PBEsol on rescaled r2SCAN geometries predicts that a free-standing 0.49 nm thick (0001) film of Ta2N (space group P-3m1) (3 atomic layers, both faces Ta-terminated and cut 1.26 Å above the next N layer, 300 K, current along [1-100]) (remark: not checked against measurements) has a Sharvin conductance per unit width with EF shifted by -0.2 eV of 5.63 G₀/nm, a Sharvin conductance per unit width with EF shifted by -0.1 eV of 5.40 G₀/nm, a Sharvin conductance per unit width with EF shifted by +0.1 eV of 6.07 G₀/nm and a Sharvin conductance per unit width with EF shifted by +0.2 eV of 6.43 G₀/nm.
rev-vdW-DF2 predicts that adsorbed RuCl2(CO)3 on the Al-terminated (100) surface of RuAl at a preadsorbed Al coverage of 14.9 atoms nm⁻² (supercell area of 1.61 nm²) (remark: the surface itself rearranges; it may split as it lands; the layer is metastable) has a maximum Ru-Cl bond length within the adsorbate of 2.83 Å.
HSE06+D3(BJ) gives a vacant O site near the amorphous Al2O3/monolayer MoS2 interface (a-Al2O3 side, 6.3 Å from interface 2, site with 3 Al nearest neighbors) (remark: one site in one model) a net magnetic moment (spin only) in charge state 0 of 0.00 Bohr magnetons and a d(Al–Al), shortest across the vacancy in the 0 charge state of 2.56 Å.
HSE06 gives the Rh_Ga defect in α-GaN (charge +1, spin 1/2, about C1 symmetry, nucleus: Ga with 4 N at 1.93 to 1.98 Å, 3.25 Å from the atom with the most spin) a ⁶⁹Ga nuclear quadrupole coupling eQV_zz/h of 12.9 MHz, an electric field gradient asymmetry parameter of 0.23, a Voronoi spin population of the atom of 0.007 electrons, a Ns↑ − Ns↓ in the atom's PAW sphere of 0.002 electrons, a l = 1 component of the spin population in the atom's PAW sphere of 0.003 electrons and an integrated d spin density inside the atomic PAW sphere of 0.002 electrons.
optB88-vdW//rev-vdW-DF2 predicts that dissociation of adsorbed SiH2I2 into SiHI2* and H* on Si-terminated TaSi2(10-12) bearing 7.9 CH3O per nm² (supercell area of 1.53 nm²) (remark: the same calculation in rev-vdW-DF2 missed its lab check on clean surfaces' barriers; the surface itself rearranges; the layer rearranges into a lower form than its reference; the layer has a lower arrangement that the search missed; counts from the reactant's rearranged layer; the top may be too high, as its layer is in a higher form than the reactant's; the search may have missed a lower arrangement of the layer; may include a further rebuilding of the surface) has an activation energy of the reverse reaction from the separately adsorbed products of 1.47 eV.
r²SCAN gives MgZnO2 (Pmc21) with 12.5% of the Zn sites occupied by Ce (2.6×10²¹ cm⁻³) (chemically ordered alloy, periodic neutral impurities, r2SCAN lattice of the undoped host, spin-orbit coupling neglected) (remark: not checked against measurements; dopant states pin the Fermi level, so the carrier count is an estimate) a mean energy of the lowest majority-spin Ce f level in the conduction band (above the valence band edge) of 4.22 eV, a bottom of the lowest majority-spin Ce f level in the conduction band (above the valence band edge) of 3.57 eV, a top of the lowest majority-spin Ce f level in the conduction band (above the valence band edge) of 4.65 eV, a filling of the lowest majority-spin Ce f level in the conduction band of 49 % and a share on Ce of the lowest majority-spin Ce f level in the conduction band of 87 %.
PBEsol predicts that a random distribution of Sb on the Al sublattice of Al2Cu (space group I4/mcm, #140) (defect-to-lattice-site ratio 11.9:100, corresponding to 18% of the aluminum positions) (remark: not fully relaxed) has a density of states at the Fermi level of 0.28 states/(eV atom).
ωB97M-V/SMD//B3LYP-D4 with no outer waters and a literature proton hydration energy gives the conversion of [Cd(SO4)(H2O)5] to [Cd(SO4)(OH)(H2O)3]⁻ in water by H⁺ dissociation coupled with H2O elimination (ligand, in any protonation state: sulfate) (remark: this method missed its lab check; the method's mean absolute error on like measurements is 4.1 log units) a −log Ka at 25 °C of 10.4 and a ΔG°_rxn(25 °C) of 59.4 kJ mol⁻¹.
RPBE ΔSCF on r2SCAN+rVV10 geometries gives a Cl atom (bonded to Ti of the surface) of reacted SiMeCl3 (split into CH3Cl2Si (on Si and Ti) and Cl (on Ti)) on clean (001)-oriented C54 TiSi2 surface (at a coverage of 0.64/nm²) (remark: not checked against measurements; the thin slab distorts; the surface is metastable, as it has a lower form; other products may be lower) a core-level Cl 2p3/2 binding-energy shift (relative to Cl bonded to Si in gaseous SiMeCl3, after adding the adsorbate-free surface's work function) of -4.34 eV.
r2SCAN+rVV10 gives perovskite SrHfO3 with 1 Bi for Sr and 1 Li for Sr in 8 formula units (lowest arrangement found, stress-free, space group Pm, pseudocubic axes a ≤ b ≤ c) (remark: not checked against measurements; includes local shifts around the defects) a mean polar displacement Δ_Hf along a of 0.054 Å, a polar displacement parallel to b averaged over hafnium sites of 0.030 Å and a site-averaged Hf polar displacement δc of 0.000 Å.
r²SCAN predicts that the 13 non-hydroxyl O atoms (those within 4 Å of the defect) at interstitial H (charge +1; as a hydroxyl; nearest metals Zn at 2.3 Å, Zn at 2.4 Å, Zn at 2.8 Å, Zn at 2.8 Å and Zn at 2.8 Å) in amorphous In-Zn oxide (In:Zn = 1:5) (remark: not checked against measurements; a learned potential made the glass; without the cell's charged background, about 0.2 eV higher per unit of positive charge) has a mean initial-state ΔEB(O 1s) relative to the same atoms with no defect of 0.08 eV.
r2SCAN molecular dynamics predicts that the recoil ejection of Ga from the surface of rearranged form of bare β-Ga2O3(010) (kick along the outward normal to the Ga atom, which has 4 Ga-O bonds to the surface and lies 0.29 Å below the highest atom, 1.37 nm² cell at 0 K, one trajectory after a recoil of 14.6 eV) has a site-projected magnetic moment of the Ga (atomic spheres) at 78.19 fs of 0.00 Bohr magnetons, a site-projected magnetic moment of the Ga (atomic spheres) at 91.75 fs of 0.01 Bohr magnetons and a site-projected magnetic moment of the Ga (atomic spheres) at 109.16 fs of 0.02 Bohr magnetons.
r2SCAN + transition-state theory with a kT/h prefactor gives a regular O atom near the interface of SiO2 on Si0.5Ge0.5(001) strained to Si (0.5 Å into the amorphous SiO2 from interface 1, total charge +1, reaction: H in a bond of the channel → H on the interface's O) (remark: one path at one site in one model; the reactants have a lower arrangement; not checked against measurements) a log10(kf/s⁻¹) with zero-point energy correction at 125 °C of -4.8 and a log10(kf/s⁻¹) with zero-point energy correction at 400 °C of 2.7.
r2SCAN+rVV10//rev-vdW-DF2 gives the decomposition of surface-bound CH3CH2CH2 to surface-bound CH3CH2CH and hydrogen adatom on Rh(100) (remark: not checked against measurements) a ΔE_rxn (species adsorbed separately) of -0.45 eV.
HSE06 predicts that interstitial O atom in the vicinity of the a-HfO2/a-In3GaZn2O8 interface (located 1.4 Å from interface 2 within a-HfO2, at q = 0 bonded to 2 Hf + 1 O, at q = -2 bonded to 2 Hf + 1 Zn) (remark: one site in one model; the defect moves or rebonds away from this site; not converged with the cell's size; this method missed its lab check) has a (0/-2) charge transition level above the a-In3GaZn2O8 VBM of 1.89 eV, an Ec − E(0/-2), amorphous In3GaZn2O8 of 0.37 eV, a (0/-2) charge transition level above the a-HfO2 VBM of 1.84 eV and an Ec − E(0/-2), amorphous HfO2 of 3.71 eV.
TASK gives W on Ga's site with added H near the interface of amorphous SiO2 on β-Ga2O3(-201) (β-Ga2O3, d = 2.6 Å from interface 1) (remark: one site in one model; includes a wider rearrangement of the stack; its depth differs with its charge; not checked against measurements) an ε(+2/+1) above the β-Ga2O3 valence band maximum of 2.47 eV and an ε(+1/0) above the β-Ga2O3 valence band maximum of 3.35 eV.
PBEsol on rescaled r2SCAN geometries gives an unsupported Ø 0.49 nm nanowire with [010] axial orientation, made of AlCu3 (space group Pmmn, #59) (a shorter than b, 8 atoms per repeat, as Al2Cu6, 300 K, current along the wire) (remark: not checked against measurements; very sensitive to the Fermi level; run without spin, though it may be magnetic) a conductance in the ballistic limit of 2.67 G₀, a specific ballistic conductance Gb/A of 1.11 ×10¹⁵ S/m², a ballistic conductance per unit area normalised by its bulk value of 1.16 and an electrical conductivity normalized to the bulk value for the same constant relaxation time of 1.13.
r2SCAN with semicore states gives an O atom (bonded to 4 In at 2.09 to 2.22 Å) in a-In2O3 (defect-free, melt-quenched sample 5) (remark: such values missed their lab check; a learned potential made the glass) a ¹⁷O quadrupolar coupling constant C_Q of -0.87 MHz.
r2SCAN+rVV10//rev-vdW-DF2 predicts that Ni(CO)4* → Ni(CO)3* + CO* on the (110) face of NiAl, Al/Ni-terminated, with 5.3 CH3 nm⁻² preadsorbed (supercell area of 0.94 nm²) (remark: the same calculation in rev-vdW-DF2 missed its lab check on clean surfaces' barriers; any barrier to entering the layer is left out) has an ETS − E(gas-phase reactant) of -1.83 eV.
TASK on r2SCAN geometries gives MgZnO2 (Pmc21) with 6.25% of the Mg sites occupied by Ta (1.3×10²¹ cm⁻³) (ordered alloy, periodic array of neutral dopants, at the undoped r2SCAN lattice, site symmetry 1, no spin-orbit coupling) (remark: not checked against measurements; another form is close in energy, and other methods may prefer it) a Fermi energy above the conduction band edge for jellium doping of the pure host to the same electron density of 1.032 eV.
ωB97X-D3(BJ) predicts that the gas-phase protolysis SiH3Br + H2 → SiH4 + HBr has an activation entropy at 298 K and 1 bar relative to the separated reactants on the singlet surface of -104.0 J/(mol K) and a ZPE correction to the singlet barrier height measured from the isolated reactants of 10.3 kJ mol⁻¹.
HSE06 on r2SCAN geometries gives a Zn atom (bonded to 4 O; 3.83 Å from the defect) at interstitial H (charge -1; as a hydroxyl; nearest metals Zn at 2.5 Å, Zn at 2.6 Å, Zn at 2.6 Å, In at 2.7 Å and In at 2.8 Å) in amorphous oxide of In and Zn in the atomic ratio 2:1 (remark: such values missed their lab check; a learned potential made the glass; it may ionize in a larger cell; metals trap two of the electrons, and in HSE06 such forms are almost never as stable as charge +1) a QCC C_Q for Zn-67 of 26.4 MHz.
r²SCAN gives Li/P co-substituted wurtzite AlN with cation-site fractions of 16.7% Li and 16.7% P (fully relaxed, one Al32Li8P8N48 SQS, uniform switching through the layered hexagonal (P6_3/mmc) structure) (remark: the same calculation in r2SCAN+rVV10 missed its lab check; real films switch at far lower fields) an intrinsic switching field from the maximum slope of the energy path, forward of 24.2 MV/cm and a backward intrinsic coercive field (maximum-slope estimate from the switching path) of 28.7 MV/cm.
LDA gives Sc-substituted perovskite SrZrO3 (1 Sc_Zr + 1 H_i per 8 f.u.) (minimum-energy configuration among those sampled, fully optimized, P1 symmetry, a ≤ b ≤ c in pseudocubic notation) (remark: not checked against measurements) a lattice parameter a of 4.043 Å, a lattice constant b of 4.061 Å, a length of lattice vector c of 4.062 Å, a volume per f.u. of 66.69 Å3, a mean bridging-anion bond angle between neighbouring octahedra of 153.8 deg and a max. cell-angle deviation from 90° of 0.8 deg.